{"compound": "CoCuLiO2", "space_group": "Pnma, No. 62", "method": "PBE+U", "largest atomic spin magnetic moment [μ_B]": 2.630}